First-principles data

crystal & symmetry & case & method & remark & WF [eV] \\
\hline
(110) AgCu2Al surface & P4mm, no. 99 & 8.7 Å slab & r²SCAN & - & 4.7 \\
Si2C (disilicon carbide) & I41/amd, no. 141 & (110) facet, 8.0 Å slab & GGA-PBEsol & - & 5.1 \\
(100) Fe2PdNi surface & I4/mmm, no. 139 & 5.4 Å slab & rMS-RPBEl & - & 4.5 \\
(10-10) Hf2AlB6 surface & P6/mmm, no. 191 & 13.9 Å slab & mBEEF & - & 4.4 \\
inverse Heusler Fe2CoSi & F-43m & (110) surface, 3.9 Å film & optB88-vdW & - & 4.8 \\
Nb2IrAl3 & - & film, in (10-10) orientation,, ~9 Å thick, indexed on the ordered crystal's axes, outermost Al replaced by Ga & HISS & - & 4.0 \\
RhIn2 & - & (10-10) film, about 13 Å thick, with Al for the outermost In & HSE12s & - & 4.3 \\
BaY2S3 & P-3m1 & (10-10) surface, 6.9 Å film & HSE06 & - & 3.7 \\
(100) SnTe5 surface & P2/m, no. 10 & 21.9 Å slab & optPBE-vdW & - & 5.3 \\
SrB2C2 & - & film, in (100) orientation,, ~8 Å slab cut parallel to {110} of the tetragonal parent structure, with Ga occupying the outermost B sites & r²SCAN & - & 4.2 \\
(110) ScAgZn2 surface & F-43m, no. 216 & 9.0 Å slab & HSE03 & - & 4.1 \\
TiNb3C2N2 & I4/mmm & (100) surface, 4.4 Å film & r²SCAN & doubtful & 3.0 \\
(001) Y3Sc2 surface & C2/c, no. 15 & 12.4 Å slab & GGA-PBEsol & - & 3.2 \\
La2RhAs2 & P63/mmc & (11-20) surface, 6.4 Å film & EV93 & - & 3.1 \\
(100) CoNiCu surface & P4/nmm, no. 129 & 3.7 Å slab & HSE06 & doubtful & 4.2 \\
Pd8Ag & - & film, in (100) orientation,, ≈8-Å-thick layer, film plane {110} in the underlying cubic frame, outermost Pd exchanged for Au & LDA & - & 5.2 \\
Ti3W4 & - & film, in (0001) orientation,, ≈13-Å-thick layer, film plane {111} in the underlying cubic frame, outermost W exchanged for Re & HSE06 & - & 4.7 \\
(001) Ca2Ni surface & Cmcm, no. 63 & 6.0 Å slab & LDA & - & 2.2 \\
CaLaS2 & - & film, in (110) orientation,, ≈12-Å-thick layer, film plane {100} in the underlying cubic frame, outermost Ca exchanged for Mg & MS0 & - & 2.3 \\
(001) TaRh2 surface & I41/amd, no. 141 & 12.0 Å slab & HSE06 & - & 4.7 \\
(001) Sc2ZrN3 surface & Immm, no. 71 & 14.3 Å slab & r²SCAN & - & 2.2 \\
Pt5Cu & C2/m & (110) surface, 10.7 Å film & HSE12s & - & 5.1 \\
MgLaCuGa2 & I-4m2 & (100) surface, 4.3 Å film & GGA-PBEsol & - & 3.4 \\
(010) MgZrNi2 surface & Amm2, no. 38 & 8.4 Å slab & GGA-PBEsol & - & 3.8 \\